According to HSE06-D3(BJ)//r²SCAN+rVV10, the reaction O-H* + Ru(C6H6)(chd) → O-Ru(C6H6)(chd·H)* (Ru(C6H6)(chd) = (benzene)(1,3-cyclohexadiene)ruthenium) at a full inhibitor layer of bis(dimethylamino)dimethylsilane (bound by SiMe2(NMe2)2 + H* → SiC4H12N* + C2H7N; 0.7 per nm²) on methylated amorphous SiO2 (a model of SiOCH), with 2.8 Si-CH3 and 1.4 OH per nm² (1.45 nm² cell) (remark: not checked against measurements; a spectator ligand has slipped on or left its metal; one patch of a glass that a learned potential made; the slab may have a lower form) has a transition-state energy (relative to the separated reactants) of 1.50 eV, an activation barrier (from the adsorbed state) of 2.27 eV and a shift of the transition-state energy by the inhibitor (inhibited less uninhibited surface, each at its best site) of 1.30 eV.